Relaxed structures from a DFT study of the aqueous cleavage of the Si-O bond of Si(OH)3-OB(OH)3⁻ (a cluster model of borosilicate glass) by OH⁻ with N(CH3)4⁺; 3 further explicit waters, its parts already together

They can include metastable forms and fragments. Learned potentials proposed many of the starting structures.

The reactants' complex (1 B, 4 C, 25 H, 1 N, 11 O and 1 Si atoms, charge -1, singlet), relaxed in B3LYP-D4 in a continuum of water:
43
pbc="F F F"
O -2.391 -1.864 0.568
B -2.772 -0.873 -0.471
O -3.2 -1.628 -1.676
O -3.861 -0.05 0.093
O -1.644 -0.01 -0.855
Si -0.561 -0.066 -2.075
O -1.408 -0.563 -3.428
O -0.103 1.489 -2.413
O 0.702 -1.006 -1.781
O 2.47 2.276 -1.798
C 1.079 1.284 3.631
N 0.378 1.01 2.336
C 0.873 1.96 1.288
C -1.099 1.192 2.519
C 0.658 -0.398 1.901
O 3 -0.216 -0.893
O -0.088 -3.136 -0.319
O 1.781 -2.353 -3.778
H -2.148 -1.407 1.385
H -4.032 -2.094 -1.52
H -4.037 0.701 -0.489
H -2.205 -1.052 -3.132
H 0.822 1.76 -2.207
H 2.982 2.451 -2.602
H 2.79 1.392 -1.474
H 0.858 2.314 3.935
H 0.711 0.576 4.382
H 2.156 1.153 3.478
H 0.671 2.984 1.623
H 1.95 1.804 1.158
H 0.345 1.754 0.352
H -1.285 2.227 2.83
H -1.596 0.981 1.566
H -1.441 0.493 3.291
H 0.159 -0.569 0.943
H 0.268 -1.081 2.664
H 1.742 -0.519 1.794
H 1.053 -2.695 -4.316
H 3.656 -0.694 -1.42
H -0.923 -2.762 0.048
H 0.259 -2.381 -0.869
H 1.332 -1.839 -3.038
H 2.097 -0.546 -1.226

The products' complex (1 B, 4 C, 25 H, 1 N, 11 O and 1 Si atoms, charge -1, singlet), relaxed in B3LYP-D4 in a continuum of water:
43
pbc="F F F"
O 0.713 -1.485 1.976
B -0.757 -1.326 2.151
O -1.509 -2.452 1.59
O -1.023 -1.232 3.599
O -1.153 -0.09 1.427
Si 0.213 -2.085 -1.672
O 1.437 -1.773 -0.598
O -0.279 -0.673 -2.391
O -0.973 -2.91 -1.013
O -3.495 -2.192 -1.328
C 2.528 3.746 -0.353
N 1.909 2.382 -0.349
C 2.13 1.735 0.985
C 2.539 1.542 -1.42
C 0.437 2.498 -0.607
O -2.392 0.343 -0.951
O 0.97 -2.818 -2.966
O -4.15 -2.22 1.459
H 1.024 -2.255 2.472
H -1.283 -2.604 0.632
H -1.977 -1.22 3.761
H 1.169 -1.667 0.355
H -1.024 -0.222 -1.925
H -2.538 -2.5 -1.247
H -0.616 0.664 1.707
H 2.362 4.2 -1.336
H 2.053 4.347 0.432
H 3.602 3.641 -0.156
H 1.673 2.366 1.757
H 1.662 0.745 0.976
H 3.21 1.646 1.153
H 2.084 0.546 -1.391
H 2.355 2.022 -2.389
H 3.615 1.479 -1.222
H 0.292 2.983 -1.58
H -0.009 3.102 0.192
H 0.006 1.493 -0.614
H -3.849 -2.268 -0.417
H -1.969 0.193 -0.066
H -4.376 -1.302 1.668
H 1.457 -3.629 -2.764
H -2.916 -0.477 -1.109
H -3.154 -2.273 1.573

An intermediate (1 B, 4 C, 25 H, 1 N, 11 O and 1 Si atoms, charge -1, singlet), relaxed in B3LYP-D4 in a continuum of water:
43
pbc="F F F"
O -2.672 2.061 -0.511
B -1.879 1.118 0.305
O -1.78 1.618 1.702
O -2.607 -0.194 0.276
O -0.516 0.957 -0.172
Si 0.466 1.531 -1.356
O 0.653 3.21 -1.658
O 1.826 1.552 -0.197
O 1.341 0.449 -2.332
O -0.907 1.545 -2.539
C 2.341 -1.797 0.584
N 1.055 -2.485 0.93
C 1.336 -3.896 1.346
C 0.389 -1.755 2.058
C 0.153 -2.484 -0.268
O -2.333 -0.804 -2.416
O -1.522 4.555 -0.45
O 0.83 2.482 2.188
H -2.326 1.977 -1.423
H -2.651 1.784 2.085
H -2.12 -0.848 0.796
H 1.4 3.578 -1.165
H 2.688 1.732 -0.593
H 0.845 0.2 -3.125
H -0.74 2.073 -3.331
H 2.118 -0.765 0.29
H 2.811 -2.341 -0.245
H 2.991 -1.814 1.467
H 1.998 -3.877 2.22
H 0.386 -4.383 1.596
H 1.822 -4.414 0.51
H -0.552 -2.265 2.295
H 1.06 -1.767 2.924
H 0.193 -0.726 1.737
H -0.041 -1.446 -0.552
H -0.783 -2.987 0.001
H 0.656 -3.021 -1.081
H -1.807 0.008 -2.611
H -2.496 -0.705 -1.447
H -2.045 3.721 -0.361
H -0.716 4.228 -0.905
H 1.249 2.171 1.349
H -0.114 2.227 2.079
